DFT results

Compound & System & Theory & Remark & C_Q (e²qQ/h) of ¹⁷O [MHz] \\
\hline
amorphous InGaZnO4 cooled from the melt at 3 K/ps & O atom (bonded to 1 In, 1 Ga and 1 Zn; 3.47 Å from the defect) at interstitial H (charge -1; as a hydroxyl; nearest metals Ga at 2.4 Å, Ga at 2.5 Å, Zn at 2.5 Å, Ga at 2.6 Å and In at 2.7 Å) & HSE06 on r²SCAN geometries & such values missed their lab check; a learned potential made the glass; metals trap two of the electrons, and in HSE06 such forms are almost never as stable as charge +1; includes a lasting rearrangement of the glass & -4.81 \\